Computed values

With rev-vdW-DF2, we obtain for the W_Al⁰ defect (site 1 of 3) in orthorhombic Al₃W (space group Pmm2, #25) (32-atom cell) a density of states within about 0.4 eV of the Fermi level of 0.387 states/eV per atom.